{"formula": "Pb2SeTe", "sg": "Pm", "case": "+3% biaxial strain in the (010) plane", "xc": "DFT-r2SCAN", "lattice parameter a [angstrom]": 8.022, "lattice constant b [angstrom]": 4.408, "c lattice constant [angstrom]": 11.41, "mass per unit volume [g cm⁻³]": 7.668, "mean nearest-neighbour distance [angstrom]": 3.042, "minimum first-shell distance around Se [angstrom]": 2.934}
{"formula": "V3Mn3Sn2", "sg": "#187", "case": "biaxial ε_∥ = +1.6%, (0001) plane", "xc": "DFT-PBEsol", "lattice parameter a [angstrom]": 5.583, "c lattice constant [angstrom]": 4.228, "mass per unit volume [g cm⁻³]": 8.074, "mean nearest-neighbour distance [angstrom]": 2.533, "minimum first-shell distance around V [angstrom]": 2.450, "maximum first-shell bond length around vanadium [angstrom]": 3.133}
{"formula": "Gd2SeCl4", "sg": "C2/c", "xc": "PBE+U", "lattice parameter a [angstrom]": 15.87, "lattice constant b [angstrom]": 6.465, "c lattice constant [angstrom]": 7.067, "β (conventional cell) [degrees]": 97.70}
{"formula": "Cs4Co3ZnF12", "sg": "#5", "xc": "PBE+U", "lattice parameter a [angstrom]": 10.79, "lattice constant b [angstrom]": 6.229, "c lattice constant [angstrom]": 10.69, "β (conventional cell) [degrees]": 109.6}